DFT results

* SiH₃SiH₂ adsorbate on Ru(10-15) with a preadsorbed Me-amd density of 2.4 nm⁻², 1.69 nm² cell, Me-amd: N,N'-dimethylacetamidinate: rev-vdW-DF2 (remark: this method missed its lab check on clean surfaces; an adsorbate has partly split; an adsorbed state may be short-lived; the clean surface was searched harder than the layer; the clean surface's cell may differ in width) shift in adsorption energy vs. the clean surface (positive if weaker) 0.26 eV
* atomic I on the (111) facet of Ir precovered with 1.9 MeCp ligands per square nanometre, 1.61 nm² surface supercell: r²SCAN+rVV10//rev-vdW-DF2 (remark: the same calculation in rev-vdW-DF2 missed its lab check on clean surfaces; the clean surface's cell may differ in width) shift in adsorption energy vs. the clean surface (positive if weaker) 0.22 eV
* NH₃ on C₆H₆/Mo(321) at a precoverage of 1.2 C₆H₆/nm², 1.67 nm² surface supercell: optB88-vdW//rev-vdW-DF2 (remark: the same calculation in rev-vdW-DF2 missed its lab check on clean surfaces; the clean surface's cell may differ in width) shift in adsorption energy vs. the clean surface (positive if weaker) 0.09 eV